formula  case  method  remark  result
vitreous Si4O5N2  reaction Si-N + HBr → Si-Br + H-N of one molecule with one Si-N bond, mean of representative bonds, n = 3  r²SCAN on r²SCAN+rVV10 geometries  the same calculation in r2SCAN+rVV10 missed its lab check on reaction energies; a learned potential made the glass; many such bonds gave no path; at some sites the attacked bond doesn't fully break  reaction energy (from the free gas and the empty glass, negative if favourable) 1.63 eV
OH-covered a-Ta2O5 with 4.7 OH nm⁻²  reaction O-H* + O-Ti(NMe2)3* → (O)2Ti(NMe2)2* + HNMe2 (later ligand exchange; following O-H* + Ti(NMe2)4 → O-Ti(NMe2)3* + HNMe2; the grafted Ti is bonded to two O and one OH of the surface), 1.27 nm² surface cell  RPBE//r²SCAN+rVV10  not checked against measurements; one patch of a glass that a learned potential made  reaction energy (to the separated products) -1.54 eV; reaction energy (to the adsorbed products, before desorption) -1.60 eV; desorption energy of the gaseous product 0.05 eV